DFT results

formula; space group; system; theory; result
tetragonal Sn3NiCa; I4mm; -; DFT-r2SCAN; volume per atom 23.7 Å³ per atom
Ti4V2Cu3; I4/mmm; -; DFT-PBE; volume per atom 14.5 Å³ per atom
cubic CdTlF3; Pm-3m; -; DFT-HSE06; calculated VBM–CBM gap 5.45 eV
monoclinic Ni2VTiSi2; P21/m; non-spin-polarized; DFT-r2SCAN; "mass per unit volume 6.06 g/cm³; cohesive energy 5.40 eV/atom; density of states at the Fermi level 0.723 per eV per atom"